[MACE-MPA-0 (machine-learned potential)] ordered Sn₀.₅Si₀.₅O₂ (I4₁md), +1.2% isotropic strain within the (001) plane: E_strained − E_unstrained = 2.604 meV per atom, direction-averaged in-plane stress σip (positive for tension) = 3.260 GPa